Computed values

1. In2TeSe [P63mc], sheet, 1 layer: DFT (LDA) (remark: doubtful) ionization potential 5.77 eV
2. Mo$_{2}$SSe$_{3}$, Te-on-Se substitution (TeSe) (site 2 of 3) in a sheet, 1-in-18 replacement: OFR2 (remark: doubtful) ionization potential 5.65 eV
3. BiTeS (001) surface [#12], 22.5 Å thick: DFT-HSE06 ionization potential 4.79 eV
4. AlIn$_{2}$N$_{3}$ (100) surface [#119], 10.1 Å thick: DFT-PBEsol ionization potential 5.37 eV